Within r2SCAN+rVV10, polar orthorhombic (Pca21) ZrO$_2$ with Nb on 3.12% of the cation sites and N on 1.56% of the anion sites (zero stress, single Zr$_{31}$NbO$_{63}$N SQS cell, homogeneous polarization switching with polar and spacer layers interchanged) (remark: this method missed its lab check; another path to the same state is lower; real films switch at far lower fields) is found to have an E$_c$,int from the path's maximum slope, forward direction of 15.7 MV/cm and an intrinsic switching field from the maximum slope of the energy path, backward of 15.6 MV/cm.
Within DFT (r2SCAN), polar orthorhombic (space group No. 29) Hf$_{0.5}$Zr$_{0.5}$O$_2$ co-substituted with Ga (6.25% of cation sites) and Sc (6.25% of cation sites) plus compensating O-site vacancies (3.12% of O sites) (0 GPa, one Hf$_{14}$Zr$_{14}$Ga$_2$Sc$_2$O$_{62}$ quasirandom supercell, spatially uniform +P to −P switching, cross-plane oxygen motion through Pbcm) (remark: the same calculation in r2SCAN+rVV10 missed its lab check; a more distorted form of the stress-free polar phase is lower; includes an atom's hop to another site; real films switch at far lower fields) is found to have an E$_c$,int from the path's maximum slope, forward direction of 15.4 MV/cm and an intrinsic switching field from the maximum slope of the energy path, backward of 18.0 MV/cm.
Within DFT-LDA, polar orthorhombic (Pca21) Hf0.5Zr0.5O2 with Mg on 3.12% of the cation sites and compensating vacancies on 1.56% of the O sites ((111) film at +1% biaxial strain, one quasi-random Zr16Hf15MgO63 cell, uniform polarization reversal through the tetragonal structure) (remark: the same calculation in r2SCAN+rVV10 missed its lab check; the tetragonal structure is distorted; real films switch at far lower fields) is found to have an E$_c$,int from the path's maximum slope, forward direction of 10.7 MV/cm and an intrinsic switching field from the maximum slope of the energy path, backward of 9.9 MV/cm.
Within DFT (PBEsol), boron-doped wurtzite AlN (4.17% of cation sites) ((0001) layer under equibiaxial strain of 0%, one Al$_{46}$B$_2$N$_{48}$ special quasi-random cell, domain-wall-free polarity inversion through the h-BN-like layered structure) (remark: the same calculation in r2SCAN+rVV10 missed its lab check; real films switch at far lower fields) is found to have an E$_c$,int from the path's maximum slope, forward direction of 34.9 MV/cm and an intrinsic switching field from the maximum slope of the energy path, backward of 34.9 MV/cm.
Within DFT-LDA, polar orthorhombic (Pca21) HfO2 with Y on 6.25% of the cation sites, Sc on 6.25% of the cation sites and compensating vacancies on 3.12% of the O sites (stress-free, one quasi-random Hf28Y2Sc2O62 cell, uniform polarization reversal with the polar and spacer layers swapping roles) (remark: the same calculation in r2SCAN+rVV10 missed its lab check; real films switch at far lower fields) is found to have an E$_c$,int from the path's maximum slope, forward direction of 8.4 MV/cm and an intrinsic switching field from the maximum slope of the energy path, backward of 7.1 MV/cm.
Within r2SCAN+rVV10, gallium-doped wurtzite AlN (16.7% of cation sites) (zero stress, single Al$_{40}$Ga$_8$N$_{48}$ SQS, homogeneous polarization switching via the nonpolar h-BN-like phase) (remark: this method missed its lab check; real films switch at far lower fields) is found to have an E$_c$,int from the path's maximum slope, forward direction of 36.4 MV/cm and an intrinsic switching field from the maximum slope of the energy path, backward of 36.4 MV/cm.
Within r2SCAN+rVV10, polar orthorhombic (Pca21) Hf0.5Zr0.5O2 with Gd on 6.25% of the cation sites, Ti on 3.12% of the cation sites and compensating vacancies on 1.56% of the O sites (stress-free, one quasi-random Zr15Hf14Gd2TiO63 cell, uniform polarization reversal with the polar and spacer layers swapping roles) (remark: this method missed its lab check; real films switch at far lower fields) is found to have an E$_c$,int from the path's maximum slope, forward direction of 8.7 MV/cm and an intrinsic switching field from the maximum slope of the energy path, backward of 7.4 MV/cm.
Within DFT-LDA, Te-doped polar orthorhombic Hf$_{0.5}$Zr$_{0.5}$O$_2$ (Pca2₁) with Te on 3.12% of cation sites (zero stress, single Zr$_{16}$Hf$_{15}$TeO$_{64}$ SQS cell, homogeneous polarization switching with polar and spacer layers interchanged) (remark: the same calculation in r2SCAN+rVV10 missed its lab check; another path to the same state is lower; real films switch at far lower fields) is found to have an E$_c$,int from the path's maximum slope, forward direction of 20.5 MV/cm and an intrinsic switching field from the maximum slope of the energy path, backward of 20.8 MV/cm.
lutetium-doped wurtzite Al$_{0.67}$Sc$_{0.33}$N (16.7% of cation sites) (zero stress, single Al$_{24}$Sc$_{16}$Lu$_8$N$_{48}$ SQS, homogeneous polarization switching via the nonpolar h-BN-like phase) was studied in DFT (PBEsol) (remark: the same calculation in r2SCAN+rVV10 missed its lab check; real films switch at far lower fields), where its E$_c$,int from the path's maximum slope, forward direction equals 5.7 MV/cm and its intrinsic switching field from the maximum slope of the energy path, backward equals 5.9 MV/cm.
polar orthorhombic (space group No. 29) HfO$_2$ co-substituted with La (6.25% of cation sites) and Gd (6.25% of cation sites) plus compensating O-site vacancies (3.12% of O sites) (0 GPa, one Hf$_{28}$La$_2$Gd$_2$O$_{62}$ quasirandom supercell, spatially uniform +P to −P switching, cross-plane oxygen motion through Pbcm) was studied in DFT (r2SCAN) (remark: the same calculation in r2SCAN+rVV10 missed its lab check; real films switch at far lower fields), where its E$_c$,int from the path's maximum slope, forward direction equals 28.5 MV/cm and its intrinsic switching field from the maximum slope of the energy path, backward equals 17.8 MV/cm.
polar orthorhombic (space group No. 29) ZrO$_2$ co-substituted with Y (6.25% of cation sites) and Ti (3.12% of cation sites) plus compensating O-site vacancies (1.56% of O sites) (0 GPa, one Zr$_{29}$Y$_2$TiO$_{63}$ quasirandom supercell, spatially uniform +P to −P switching, tetragonal pathway) was studied in DFT-LDA (remark: the same calculation in r2SCAN+rVV10 missed its lab check; real films switch at far lower fields), where its E$_c$,int from the path's maximum slope, forward direction equals 9.1 MV/cm and its intrinsic switching field from the maximum slope of the energy path, backward equals 8.7 MV/cm.
lanthanum-doped wurtzite GaN (33.3% of cation sites) ((0001) layer under equibiaxial strain of +1%, one Ga$_{32}$La$_{16}$N$_{48}$ special quasi-random cell, domain-wall-free polarity inversion through the h-BN-like layered structure) was studied in DFT (r2SCAN) (remark: the same calculation in r2SCAN+rVV10 missed its lab check; real films switch at far lower fields), where its E$_c$,int from the path's maximum slope, forward direction equals 34.8 MV/cm and its intrinsic switching field from the maximum slope of the energy path, backward equals 28.0 MV/cm.
polar orthorhombic (space group No. 29) ZrO$_2$ co-substituted with Al (3.12% of cation sites) and Y (3.12% of cation sites) plus compensating O-site vacancies (1.56% of O sites) (0 GPa, one Zr$_{30}$AlYO$_{63}$ quasirandom supercell, spatially uniform +P to −P switching, tetragonal pathway) was studied in r2SCAN+rVV10 (remark: this method missed its lab check; real films switch at far lower fields), where its E$_c$,int from the path's maximum slope, forward direction equals 7.8 MV/cm and its intrinsic switching field from the maximum slope of the energy path, backward equals 7.1 MV/cm.
Within r2SCAN+rVV10, Ca/Hf co-substituted wurtzite AlN with cation-site fractions of 8.33% Ca and 8.33% Hf (zero stress, single Al$_{40}$Ca$_4$Hf$_4$N$_{48}$ SQS, homogeneous polarization switching via the nonpolar h-BN-like phase) (remark: this method missed its lab check; real films switch at far lower fields) is found to have an E$_c$,int from the path's maximum slope, forward direction of 24.0 MV/cm and an intrinsic switching field from the maximum slope of the energy path, backward of 22.0 MV/cm.
Within DFT (r2SCAN), wurtzite ZnO with Sr on 8.33% of the cation sites (stress-free, one quasi-random Zn44Sr4O48 cell, uniform polarization reversal through the layered hexagonal structure) (remark: the same calculation in r2SCAN+rVV10 missed its lab check; real films switch at far lower fields) is found to have an E$_c$,int from the path's maximum slope, forward direction of 19.4 MV/cm and an intrinsic switching field from the maximum slope of the energy path, backward of 19.3 MV/cm.
Within DFT (r2SCAN), polar orthorhombic (Pca21) HfO$_2$ with Sc on 12.5% of the cation sites and F on 6.25% of the anion sites (zero stress, single Hf$_{28}$Sc$_4$O$_{60}$F$_4$ SQS cell, homogeneous polarization switching with polar and spacer layers interchanged) (remark: the same calculation in r2SCAN+rVV10 missed its lab check; another path to the same state is lower; real films switch at far lower fields) is found to have an E$_c$,int from the path's maximum slope, forward direction of 19.1 MV/cm and an intrinsic switching field from the maximum slope of the energy path, backward of 15.1 MV/cm.